Simulation summary

Formula	Case	Method	Remark	Reverse barrier [eV]
fluorine-terminated silicon (110) with one Si-F bond per top-layer atom	etch step (*Si)(*SiF)2SiF + Cl(g) → (*Si)(*SiF)SiClF + *SiF• (Cl• breaking the Si-Si chain bond), 1.25 nm² cell	RPBE//r2SCAN+rVV10	r2SCAN+rVV10 missed its lab check on barriers; a barrierless path may exist; a lower path may exist; any barrier to the etchant's arrival is left out; other bonds change too; semilocal DFT tends to lower or remove radicals' barriers; the saddle covers only a later part of the step; the saddle covers only part of the step; the saddle may be that of another motion	0.87
bare α-quartz SiO2(0001), closed by siloxane bridges	reaction SiMe3(NMe2) → SiMe3* + NMe2* (dissociative adsorption), 1.44 nm² cell	HSE06-D3(BJ)//r2SCAN+rVV10	r2SCAN+rVV10 missed its lab check on barriers; another bond may react more easily; may be largely strain	0.11